Calculated properties

1. La3AgGeTe7 (space group P63, no. 173): r²SCAN+rVV10 shifted to the HSE06 gap n(0) 3.21, ε_∞ 10.3, real refractive index (589 nm) 3.77, zero-frequency electronic birefringence Δn(0) 0.023, optical anisotropy Δn (589 nm) 0.053, photon energy hν at the 1 per micron onset of direct absorption 1.59 eV
2. rubidium rhodium uranium selenide Rb2Rh2USe6 (space group C2/m, no. 12): r²SCAN+rVV10 shifted to the HSE06 gap n(0) 2.74, ε_∞ 7.48, real refractive index (589 nm) 3.21, zero-frequency electronic birefringence Δn(0) 0.418, optical anisotropy Δn (589 nm) 0.887, photon energy hν at the 1 per micron onset of direct absorption 1.85 eV
3. Rb2TeS2 (space group Cmc21, no. 36): r²SCAN+rVV10 shifted to the HSE06 gap n(0) 2.28, ε_∞ 5.18, real refractive index (589 nm) 2.66, zero-frequency electronic birefringence Δn(0) 0.558, optical anisotropy Δn (589 nm) 1.000, photon energy hν at the 1 per micron onset of direct absorption 2.03 eV
4. strontium niobium oxide Sr6Nb2O11 (space group P1, no. 1): r²SCAN shifted to the HSE06 gap n(0) 1.93, ε_∞ 3.72, real refractive index (589 nm) 1.97, zero-frequency electronic birefringence Δn(0) 0.019, optical anisotropy Δn (589 nm) 0.019, ν_d 34
5. praseodymium copper selenide PrCuSe2 (space group P21/c, no. 14): r²SCAN shifted to the HSE06 gap n(0) 2.99, ε_∞ 8.91, real refractive index (589 nm) 3.42, zero-frequency electronic birefringence Δn(0) 0.151, optical anisotropy Δn (589 nm) 0.346, photon energy hν at the 1 per micron onset of direct absorption 1.66 eV
6. AuAsAt (space group P-1, no. 2): r²SCAN+rVV10 shifted to the HSE06 gap n(0) 3.52, ε_∞ 12.4, real refractive index (589 nm) 4.57, zero-frequency electronic birefringence Δn(0) 0.758, optical anisotropy Δn (589 nm) 3.356, photon energy hν at the 1 per micron onset of direct absorption 1.21 eV
7. sodium zinc beryllium oxide Na2ZnBe2O4 (space group C2/m, no. 12): r²SCAN shifted to the HSE06 gap n(0) 1.67, ε_∞ 2.80, real refractive index (589 nm) 1.69, zero-frequency electronic birefringence Δn(0) 0.070, optical anisotropy Δn (589 nm) 0.076, ν_d 52
8. SrGeSe3 (space group P21/c, no. 14): r²SCAN+rVV10 shifted to the HSE06 gap n(0) 2.88, ε_∞ 8.29, real refractive index (589 nm) 3.41, zero-frequency electronic birefringence Δn(0) 1.120, optical anisotropy Δn (589 nm) 1.962, photon energy hν at the 1 per micron onset of direct absorption 1.60 eV
9. PdIrVO6 (space group P-31c): r²SCAN shifted to the HSE06 gap n(0) 5.37, ε_∞ 28.9, real refractive index (589 nm) 2.44, zero-frequency electronic birefringence Δn(0) 0.566, optical anisotropy Δn (589 nm) 0.023, photon energy hν at the 1 per micron onset of direct absorption 0.83 eV
10. rubidium lithium neptunium sulfide RbLiNp2S4 (space group Cmcm, no. 63): r²SCAN shifted to the HSE06 gap n(0) 2.46, ε_∞ 6.07, real refractive index (589 nm) 2.66, zero-frequency electronic birefringence Δn(0) 0.264, optical anisotropy Δn (589 nm) 0.126, photon energy hν at the 1 per micron onset of direct absorption 1.24 eV
11. europium iridium hydride Eu2IrH5 (space group I4mm, no. 107): r²SCAN shifted to the HSE06 gap n(0) 3.17, ε_∞ 10.1, real refractive index (589 nm) 2.55, zero-frequency electronic birefringence Δn(0) 0.027, optical anisotropy Δn (589 nm) 0.191, photon energy hν at the 1 per micron onset of direct absorption 1.06 eV
12. barium tin oxide Ba3Sn2O7 (space group Cmmm, no. 65): r²SCAN+rVV10 shifted to the HSE06 gap n(0) 1.98, ε_∞ 3.91, real refractive index (589 nm) 2.02, zero-frequency electronic birefringence Δn(0) 0.008, optical anisotropy Δn (589 nm) 0.009, ν_d 33